[r2SCAN meta-GGA] monoclinic O2Zr (P2_1/c), point defect Mg_i: d_NN(Mg–O) at q = +1 = 1.93 Å
[r2SCAN meta-GGA] α-BeO, point defect Mg_i (remark: this charge state isn't settled): d_NN(Mg–O) at q = -4 = 1.85 Å
[r2SCAN meta-GGA] rhombohedral GaInO4Zn (R3m), point defect Mg_i: d_NN(Mg–O) at q = +2 = 2.03 Å
[DD-RSH-CAM] orthorhombic ordered Hf0.5Zr0.5O2 (Cmmm), point defect Mg_Zr (remark: this charge state isn't settled): d_NN(Mg–O) at q = +2 = 1.86 Å, off-center distance of the Mg dopant, charge state +2 = 0.51 Å, d_NN(Mg–O) at q = +1 = 1.90 Å, off-center distance of the Mg dopant, charge state +1 = 0.42 Å, d_NN(Mg–O) at q = -1 = 2.08 Å, off-center distance of the Mg dopant, charge state -1 = 0.10 Å
[r2SCAN meta-GGA] quartz (O2Si) (P3_221), point defect Mg_i: d_NN(Mg–O) at q = +2 = 2.01 Å, d_NN(Mg–O) at q = 0 = 1.83 Å
[DD-RSH-CAM] hexagonal GeO2, point defect Mg_Ge (remark: this charge state isn't settled): d_NN(Mg–O) at q = +4 = 2.00 Å, off-center distance of the Mg dopant, charge state +4 = 2.42 Å, d_NN(Mg–O) at q = +3 = 1.83 Å, off-center distance of the Mg dopant, charge state +3 = 2.29 Å, d_NN(Mg–O) at q = -1 = 1.85 Å, off-center distance of the Mg dopant, charge state -1 = 0.37 Å
[r2SCAN meta-GGA] ferroelectric LiTaO3 (R3c), Mg on Ta's site (remark: this charge state isn't settled): d_NN(Mg–O) at q = -3 = 2.04 Å, off-center distance of the Mg dopant, charge state -3 = 0.09 Å
[HSE06 hybrid DFT] cuprite (Cu2O), point defect Mg_i (remark: this charge state isn't settled): d_NN(Mg–O) at q = +2 = 2.02 Å, d_NN(Mg–O) at q = +1 = 2.01 Å, d_NN(Mg–O) at q = 0 = 2.01 Å
[DD-RSH-CAM] rutile O2Ti, point defect Mg_Ti: d_NN(Mg–O) at q = 0 = 1.94 Å, off-center distance of the Mg dopant, charge state 0 = 0.24 Å, d_NN(Mg–O) at q = -2 = 2.06 Å, off-center distance of the Mg dopant, charge state -2 = 0.00 Å
[HSE06 hybrid DFT] ferroelectric LiNbO3 (R3c), Mg on Nb's site: d_NN(Mg–O) at q = +2 = 1.87 Å, off-center distance of the Mg dopant, charge state +2 = 0.80 Å, d_NN(Mg–O) at q = +1 = 1.91 Å, off-center distance of the Mg dopant, charge state +1 = 0.60 Å, d_NN(Mg–O) at q = -3 = 2.04 Å, off-center distance of the Mg dopant, charge state -3 = 0.07 Å
[DD-RSH-CAM] Zn2SnO4 (P4122), interstitial Mg (remark: the guest may have taken a host atom's site): d_NN(Mg–O) at q = +2 = 2.03 Å
[HSE06 hybrid DFT] WO3 (P21/c), interstitial Mg: d_NN(Mg–O) at q = +2 = 2.15 Å, d_NN(Mg–O) at q = +1 = 2.11 Å
[HSE06 hybrid DFT] tetragonal BaO3Ti (P4mm), point defect Mg_Ba (remark: the perfect host is probably unstable at 0 K): d_NN(Mg–O) at q = +4 = 2.01 Å, off-center distance of the Mg dopant, charge state +4 = 0.84 Å, d_NN(Mg–O) at q = +2 = 2.05 Å, off-center distance of the Mg dopant, charge state +2 = 0.91 Å, d_NN(Mg–O) at q = 0 = 2.03 Å, off-center distance of the Mg dopant, charge state 0 = 1.11 Å
[HSE06 hybrid DFT] monoclinic Ga2O3, point defect Mg_i: d_NN(Mg–O) at q = +2 = 1.91 Å
[HSE06 hybrid DFT] bixbyite O3Sc2, point defect Mg_i: d_NN(Mg–O) at q = +2 = 2.06 Å, d_NN(Mg–O) at q = +1 = 2.05 Å, d_NN(Mg–O) at q = 0 = 2.04 Å